r2SCAN with semicore states run on non-crystalline In–Ga–Zn oxide with [In]:[Ga]:[Zn] = 2:1:1, In atom (bonded to 5 O at 2.04 to 2.18 Å), quenched structure 6, no defects (remark: such values missed their lab check, which had only other elements; a learned potential made the glass) finished: ¹¹⁵In quadrupole coupling C_Q (eQV_zz/h) = 272 MHz
binary-encounter-Bethe (BEB) theory on Hartree-Fock orbitals with an ωB97M-V threshold run on gaseous Ge(OH)(acac), name: (acetylacetonato)(hydroxo)germanium (remark: not checked against measurements) finished: peak electron-impact TICS = 18.2 Å², energy of the electron-impact ionisation cross-section maximum = 82 eV
DFT (r2SCAN) run on GaN (space group F-43m, cubic), three-layer (111) twin lamella, for the pair of bounding faces finished: excess volume per unit fault area, ΔV/A = -0.01 angstrom, electron potential energy discontinuity at the fault, positive if higher on the cation-face side = 0.177 eV
HSE06 on r2SCAN geometries run on non-crystalline InGaZnO4 formed by cooling at 270 kelvin per picosecond, H atom (neighbours Zn at 1.59 Å (which has 3 O), Zn at 1.68 Å (3 O); nearest O at 2.51 and 2.57 Å) at an O vacancy holding one H (charge 0; as H on metal; the missing O was bonded to 2 In and 2 Zn; nearest metals Zn at 1.7 Å, Zn at 1.7 Å, In at 2.7 Å, Ga at 3.0 Å and In at 3.2 Å) (remark: a learned potential made the glass; the structure isn't a minimum in HSE06; it may ionize in a larger cell; this form is never the stable one in HSE06) finished: integrated s spin density within the atom's PAW sphere = 0.002 electrons
r2SCAN+rVV10//rev-vdW-DF2 run on the reaction CH2CH(C)O* + O* → CHCH(C)O* + OH* on Rh(211) (remark: not checked against measurements; the slab's lower magnetic state isn't used) finished: reaction energy with each species adsorbed separately = 0.04 eV
binary-encounter-Bethe (BEB) theory on Hartree-Fock orbitals with an ωB97M-V threshold run on gaseous Hf(NMe2)2(OEt), name: bis(dimethylamido)(ethoxo)hafnium (remark: not checked against measurements; Hartree-Fock's electronic state may differ from DFT's) finished: total ionization cross section at an incident electron energy of 8 eV = 0.759 Å², total ionization cross section at an incident electron energy of 10 eV = 1.52 Å², total ionization cross section at an incident electron energy of 12 eV = 2.57 Å², total ionization cross section at an incident electron energy of 15 eV = 4.83 Å², total ionization cross section at an incident electron energy of 20 eV = 10.3 Å², total ionization cross section at an incident electron energy of 30 eV = 18.5 Å²
DFT (r2SCAN) run on amorphous Ga2O3, O vacancy holding one H (charge 0; as H on metal; the missing O was bonded to 3 Ga; nearest metals Ga at 1.8 Å, Ga at 2.0 Å, Ga at 2.2 Å, Ga at 3.2 Å and Ga at 3.3 Å) (remark: not checked against measurements; a learned potential made the glass; this form is never the stable one in HSE06) finished: rms EPR linewidth ΔB_rms (whole pattern, In, Ga and H hyperfine structure) = 181.7 mT, rms EPR linewidth ΔB_rms (whole pattern, In, Ga and H hyperfine structure, top-contributing nucleus left out) = 19.0 mT, fractional spin participation ratio in a supercell of approximately 180 atoms = 0.020
LAK on r2SCAN geometries run on non-crystalline In–Ga–Zn oxide with [In]:[Ga]:[Zn] = 1:1:2, O atom (bonded to 2 In and 1 Ga at 1.84 to 2.14 Å), quenched structure 3, no defects (remark: such values missed their lab check; a learned potential made the glass) finished: C_Q (e²qQ/h) of ¹⁷O = 4.96 MHz
rev-vdW-DF2//r2SCAN+rVV10 run on initially bare Si(100), with buckled dimers (p(2×2)), after adsorbing 1.7 HBr per nm², 1.18 nm² cell (remark: r2SCAN+rVV10 missed its lab check on level shifts) finished: ΔE_vac vs. the unmodified surface (referenced to the potential deep in the slab) = 0.14 eV
r2SCAN+rVV10 run on SiMe2(NMe2)2 adsorbed on amorphous Si3N4 with 4.3 NH2 and 4.3 NH per nm², undissociated, 0.86 molecules/nm² (remark: one small patch, and a learned potential made the glass; the surface is metastable, as it has a lower form) finished: net Bader charge of the adsorbate = -0.01 e, VL shift upon adsorption = -0.14 eV
transition-state theory on ωB97M-V//r2SCAN+rVV10 run on amorphous HfO2 surface bearing 6.7 OH groups per nm², reaction Hf(OtBu)4 → Hf(OtBu)3* + OtBu* (Hf(OtBu)4 = tetrakis(tert-butoxo)hafnium), 2.39 nm² slab cell, gas phase at 10 Pa (remark: r2SCAN+rVV10 missed its lab check on sticking probabilities; a higher saddle may lie on the way; an approximate top, which may be no true saddle; one patch of a glass that a learned potential made; with estimated vibrations) finished: log10(k/s⁻¹) from the adsorbed state at 250 °C = 3.5
RPBE//rev-vdW-DF2 run on Cl adatom on Mo(110) precovered with 8.9 Cl atoms per nm², 1.12 nm² surface supercell (remark: the same calculation in rev-vdW-DF2 missed its lab check on clean surfaces) finished: E_ads (negative if bound) = -1.90 eV, adsorption energy penalty vs. the clean surface (positive = weaker binding) = 1.94 eV
r2SCAN+rVV10 run on a-SiN:H with 20 at.% H (Si44N62H26 model), reaction Si-N + NH3 → Si-NH2 + H-N of one molecule with one Si-N bond, one reaction site chosen for its low-lying saddle point, scissile bond 1.78 Å, target Si with a first shell of 1 H and 3 N, leaving N shared by 3 Si at 107° and 120° to the scissile bond (remark: barely checked against measurements; the glass is a bond-switching model; probably about 0.2 eV too low, to judge by coupled cluster on molecules) finished: energy of the transition state with respect to the separated reactants (free molecule and glass) = 0.38 eV, activation barrier ΔE‡ referenced to the molecule's most stable precursor state at the bond = 0.11 eV
DFT (LDA) run on perovskite SrTiO3 with 1 Nb for Ti and 1 N for O in 8 formula units, lowest arrangement found, stress-free, space group P1, pseudocubic axes a ≤ b ≤ c (remark: the same calculation in r2SCAN+rVV10 missed its lab check; the cell is polar, so this may be a frozen ferroelectric's response; omits the quantum motion that keeps real SrTiO3 non-polar) finished: frequency of the soft mode polarized along a = 35 1/cm, soft-mode wavenumber along b = 35 1/cm, soft-mode frequency along the c axis = 135 1/cm, fraction of the a-axis ionic permittivity due to the soft mode = 0.28, proportion of the ionic dielectric response along b arising from the soft phonon = 0.25, soft-mode fraction of the ionic dielectric constant along c = 0.14
RPBE on rescaled r2SCAN geometries run on Cu (space group Fm-3m, cubic), Al_Cu–Ru_Cu defect pair, supercell, N_sites = 108 (remark: not checked against measurements; only an order of magnitude, with no vibrational entropy) finished: log₁₀ Keq for the pairing reaction X + Y ⇌ XY at 100 °C (dilute limit, concentrations normalized per host atom) = 5.0, log₁₀ Keq for the pairing reaction X + Y ⇌ XY at 400 °C (dilute limit, concentrations normalized per host atom) = 3.3
rev-vdW-DF2 run on elementary step HN(CH3)2* + * → N(CH3)2* + H* on NbSi2(10-12) with Si termination finished: transition-state N–H bond length for the bond being broken = 1.60 angstrom, magnitude of the TS imaginary frequency with the slab atoms held fixed = 1014 1/cm, net adsorbate charge at the transition state from Bader analysis = -0.71 e, zero-point energy contribution to the forward activation barrier = -0.24 eV
r2SCAN+rVV10 run on Sn(NMe2)4 adsorbed on bare MgO(100), coverage 0.71 per nm², intact finished: net Bader charge of the adsorbate = -0.27 e, VL shift upon adsorption = -0.06 eV
scalar-relativistic r2SCAN run on an isolated pair of neutral P and Au atoms, lowest electronic state found, head-on collision, by centre-of-mass energy (remark: not checked against measurements) finished: distance of closest approach at 1 eV = 1.713 angstrom, distance of closest approach at 3 eV = 1.645 angstrom, distance of closest approach at 10 eV = 1.498 angstrom, distance of closest approach at 30 eV = 1.301 angstrom, distance of closest approach at 100 eV = 1.054 angstrom, distance of closest approach at 300 eV = 0.828 angstrom
hybrid DFT (HSE06) run on self-trapped holes (a peroxide at charge +2) in amorphous In2O3, on atoms within a few Å of an O site at the top of the valence band, originally bonded to In at 2.06 Å, In at 2.15 Å, In at 2.17 Å (remark: a learned potential made the glass; not checked against measurements, and a related check on crystals missed; a single hole may be bound too weakly; one site in one model) finished: effective correlation energy U = -0.64 eV
RPBE//rev-vdW-DF2 run on splitting of Co(PF3)4* into Co(PF3)3* and PF3* on the CoSi2(111) surface with silicon as the outermost layer (remark: this method puts whole depositions too far uphill; the surface itself rearranges) finished: reaction energy with each species adsorbed separately = -1.42 eV
r2SCAN-D4//ωB97X-D3(BJ) run on gaseous CF3O, name: trifluoromethoxy radical (remark: not checked against measurements) finished: vertical IE = 13.29 eV, vertical electron affinity = 3.31 eV, anion VDE = 5.18 eV
harmonic transition-state theory on rev-vdW-DF2 run on reaction TiCpCl3* + Al(CH3)3* → Al(CH3)3Cl* + TiCpCl2* on Al-terminated Al3Ti(110) (remark: this method missed its lab check on barriers; only an estimate, as no saddle converged) finished: log10 of the forward rate constant in site⁻¹ s⁻¹ at 200 °C and unit coverages = 5.9, log10 of the forward rate constant in site⁻¹ s⁻¹ at 300 °C and unit coverages = 7.1, log10 of the forward rate constant in site⁻¹ s⁻¹ at 400 °C and unit coverages = 7.9, log10 of the reverse rate coefficient in s⁻¹ per surface site at 300 °C, for unit coverages of the reacting species = 2.0
CCSD(T)//ωB97X-D3(BJ) run on gas-phase dissociation BMe2(NMe2) → BMe(NMe2) + CH3 (remark: not checked against measurements) finished: energy required to break the bond at T = 0 K = 4.32 eV
hybrid DFT (HSE06) run on tetragonal P42/nmc phase of ZrO2 with Gd (12.5% of cation sites) and Si (6.25% of cation sites), charge-balanced by vacancies on 3.12% of the O sublattice, unstressed, disorder represented by a single Zr26Gd4Si2O62 quasirandom cell (remark: the same calculation in r2SCAN+rVV10 missed its lab check; the tetragonal cell is distorted, and is tetragonal only on average) finished: mean static k value at fixed strain = 32.4, lowest eigenvalue of the clamped static dielectric tensor = 23.7, second-largest principal static permittivity at constant strain = 33.3, ε_max^S (static, largest principal value) = 40.2
r2SCAN+rVV10 run on SnO2 bulk (space group P42/mnm), etch reaction SnO2(s) + 4 CH3OH(g) → Sn(OCH3)4(g) + 2 H2O(g) finished: overall reaction energy per removed atom = 2.14 eV
harmonic transition-state theory on optB88-vdW//rev-vdW-DF2 run on the reaction Ru(C6H6)(chd)* → Ru(C6H6)* + chd* on Al-terminated RuAl(100), chd: 1,3-cyclohexadiene (remark: the same calculation in rev-vdW-DF2 missed its lab check on barriers; a lower path, on which other bonds change too, may exist; a much lower path may exist; no saddle, and the path may rise further) finished: log10 of the rate constant of the forward reaction in s⁻¹ at 200 °C = -19.0, log10 of the rate constant of the forward reaction in s⁻¹ at 300 °C = -13.5, log10 of the rate constant of the forward reaction in s⁻¹ at 400 °C = -9.7, log10 of the reverse rate coefficient in s⁻¹ per surface site at 300 °C, for unit coverages of the reacting species = -37.8, log10 of the reaction probability per gas-surface collision at 300 °C = -24.7
harmonic transition-state theory on r2SCAN+rVV10//rev-vdW-DF2 run on CH3CH(ads) → CH3C(ads) + H(ads) on the Ir(111) surface (remark: the same calculation in rev-vdW-DF2 missed its lab check on barriers; the saddle is mainly another motion than the bond's breaking) finished: log10 of the rate constant of the forward reaction in s⁻¹ at 200 °C = 12.3, log10 of the rate constant of the forward reaction in s⁻¹ at 300 °C = 12.3, log10 of the rate constant of the forward reaction in s⁻¹ at 400 °C = 12.4, log10 of the reverse rate coefficient in s⁻¹ per surface site at 300 °C, for unit coverages of the reacting species = 2.1
hybrid DFT (HSE06) run on an O vacancy near the interface of amorphous SiO2 on amorphous InGaZnO4 (model 2), 4.4 Å into the amorphous SiO2 from interface 2, at a site bonded to 2 Si (remark: one site in one model; a metastable level; this method missed its lab check) finished: ε(+1/0) − E_VBM, a-InGaZnO4 = 0.51 eV, CTL (+1/0) depth below the a-InGaZnO4 CBM = 2.11 eV, ε(+1/0) − E_VBM, a-SiO2 = 1.48 eV, CTL (+1/0) depth below the a-SiO2 CBM = 5.99 eV
PBE0-D3(BJ)//ωB97X-D3(BJ) run on the gas-phase ion-pair formation e⁻ + GaFI2 → GaFI⁺ + I⁻ + e⁻ (remark: not checked against measurements) finished: thermodynamic threshold energy at 0 K = 8.02 eV
a collision-limit estimate on ωB97M-V//PBE0-D3(BJ) with Lindemann falloff run on the gas-phase reaction Al(CH3CH(CH2)CH3)2Cp → Al(CH3CH(CH2)CH3)Cp + CH3CH(CH2)CH3 (remark: not checked against measurements) finished: lg(k_upper / s⁻¹) at 300 °C, 100 Pa of N2 = -8.5
harmonic transition-state theory on RPBE//rev-vdW-DF2 run on decomposition of chemisorbed or physisorbed SiF3N(CH3)2 to surface-bound SiF2N(CH3)2 and F on Ni/Si-terminated NiSi(111) (remark: the saddle is mainly another motion than the bond's breaking) finished: log10 of the reverse rate coefficient in s⁻¹ per surface site at 300 °C, for unit coverages of the reacting species = -4.9, log10 of the reaction probability per gas-surface collision at 300 °C = -16.6
r2SCAN+rVV10 run on hydrogenated amorphous silicon carbonitride (SiCN:H) with 39% H (modelled as Si36N22C28H54), reaction Si-CH3 + HBr → Si-Br + CH4 of one molecule with one Si-CH3 bond, at one 1.87 Å bond picked for a low product, with the attacked Si bonded to 2 N and 2 C, and the leaving C to 3 H and 1 Si at angles of 110°, 111° and 113° to the bond, in the product (remark: the glass is a bond-switching model) finished: separation between the Si under attack and the incoming molecule's Br = 2.28 angstrom